Computed values

When IrCu3 [Pmm2] is calculated with PBEsol (remark: doubtful), the ρ_calc is 13.06 g/cm³.